Task: estimate the r²SCAN result for a neutral Ru vacancy in Ru8Sn5Ta3 in Cm (Ru-rich).
Answer: defect formation energy 0.27 eV

Q: What does r²SCAN give for a neutral Ba vacancy in BaPtSb in P-6m2 (Ba-rich)?
A: The defect formation energy is 4.47 eV.

Q: What does r²SCAN give for a neutral Nb vacancy in lithium niobite in P-6m2 (Nb-rich)?
A: The defect formation energy is 3.39 eV.

Task: estimate the r²SCAN+rVV10 result for a neutral Sr vacancy in As28Sr24Te27 in Pm (Sr-rich).
Answer: defect formation energy 5.43 eV

Q: What does r²SCAN give for a neutral O vacancy in Ba7O24Ta8 in P-3m1 (O-rich)?
A: The defect formation energy is 6.02 eV.

Q: What does r²SCAN give for a neutral O vacancy in K2O6TaW in Fm-3m (O-rich)?
A: The defect formation energy is 6.48 eV.

Q: What does r²SCAN give for a neutral N vacancy in Al2In6N10SnZn in P1 (N-rich)?
A: The defect formation energy is 0.29 eV.

Q: What does r²SCAN give for a neutral O vacancy in GaVO2 in R-3m (O-rich)?
A: The defect formation energy is 4.72 eV.

Task: estimate the r²SCAN+rVV10 result for a neutral Hg vacancy in Hg4S3Te in Pmn21 (Hg-rich).
Answer: defect formation energy 1.43 eV

Q: What does r²SCAN give for a neutral N vacancy in N5Nb4 in I4/m (N-rich)?
A: The defect formation energy is 2.44 eV.

Task: estimate the r²SCAN result for a neutral Si vacancy in Lu14O47Si14 in Cm (Si-rich).
Answer: defect formation energy 2.87 eV

Q: What does r²SCAN give for a neutral Ir vacancy in Ir19Al18Si24 in I4/mmm (Ir-rich)?
A: The defect formation energy is 0.36 eV.

Q: What does r²SCAN give for a neutral N vacancy in ScAlZr2N2 in P63/mmc (N-rich)?
A: The defect formation energy is 4.39 eV.

Q: What does r²SCAN+D4 give for a neutral Se vacancy in GaGePt2Se8 in P2/m (Se-rich)?
A: The defect formation energy is 0.65 eV.

Task: estimate the r²SCAN result for a neutral O vacancy in AuGdO3 in Pbcm (O-rich).
Answer: defect formation energy 2.09 eV

Task: estimate the HSE06+D3 result for a neutral Se vacancy in CaGe2HfSe6 in R3 (Se-rich).
Answer: defect formation energy 2.16 eV